Computed values

[PBEsol+D3] ordered Ga0.5Al0.5N (space group P3m1), P3m1 order with 12% unlike pairs (remark: doubtful: it includes the strain energy of another functional's geometry): total energy with respect to the P3m1 configuration with 25% unlike-atom pairs = -0.347 meV/atom
[PBE0@PBE] ordered W0.75Mo0.25Se2 (space group P-6m2), on the lattice of W3MoS8: calculated direct gap Eg,dir = 2.837 eV
[GW (G0W0@PBEsol)] 2H-CuGaO2 (space group P63/mmc): calculated Eg = 2.10 eV [experiment: CuGaO2 (delafossite): optical gap 3.6 eV (direct absorption edge)]
[DFT (r2SCAN)] SiS2 (silicon disulfide) (space group P6222): calculated Eg = 2.37 eV
[DFT (r2SCAN)] ZnSiN2 (zinc silicon nitride) (space group R3m): calculated density = 4.811 g/cm^3, mean nearest-neighbor separation = 1.775 Å, unit cell dimension a = 3.055 Å, unit-cell edge length c = 15.56 Å, average nearest-neighbor distance at the 4-coordinate Zn site = 1.979 Å
[PET-OMat-S (machine-learned potential)] ordered Hf0.5Zr0.5 (space group Pm-3m), at 3 GPa: volume per atom = 21.7 A^3/atom
[HSE06@PBE] ordered W0.25Mo0.75S2 (space group Pmm2), at 1.5 GPa: calculated Eg = 1.16 eV
[hybrid DFT (HSE06)] corundum vanadium(III) oxide, +2.4% uniaxial strain along [0001]: net magnetic moment μ = 0.80 μ_B/atom
[DFT-PBEsol] ordered Cd0.8Hg0.2Te (space group Imm2): volume per atom = 34.3 A^3/atom
[HSE06@PBE] MgBr2 (magnesium bromide) (space group P42/mnm): calculated Eg = 4.47 eV [experiment: MgBr2 (P-3m1): band gap 8.2 eV]
[rVV10] Sc2Ge2Te5 (space group P-3m1): directional harmonic mean hole mass ⟨1/mh*⟩⁻¹ = 0.815 m₀, modulus of rigidity (Hill average) = 20.82 GPa, E_Hill = 52.36 GPa, elastic stiffness c11 = 74.90 GPa, elastic stiffness c12 = 20.25 GPa
[DFT (r2SCAN)] Ge2Sc2S5, freestanding sheet: EA = 4.99 eV
[DFT-PBEsol] wurtzite lithium iodide, -2.25% biaxial strain in the (0001) plane, other dimensions held: lowest zone-center optical phonon frequency (negative if imaginary) = 26.12 1/cm, ⟨ε∞⟩ = 3.375, directionally averaged long-wavelength refractive index = 1.837, double refraction (ne − no) = 0.005 [experiment: unstrained LiI (Fm-3m): electronic permittivity 3.8, refractive index 1.96 (298 K, Eu-activated)]
[DFT-PBEsol] BP (space group P-6m2) (remark: doubtful: it includes the strain energy of another functional's geometry): energy per atom referenced to the P63/mmc structure = 2.62 meV/atom
[optB88-vdW] TlGaSeTe (space group R3m), +3.6% shear strain between [1-100] and [0001] (remark: doubtful: it includes the strain energy of another functional's geometry): strain-induced change in total energy = 2.098 meV/atom
[DFT-PBE] ordered In0.5Ga0.5S0.25Se0.75, freestanding sheet, +0.75% biaxial strain in its plane: calculated direct gap Eg,dir = 1.796 eV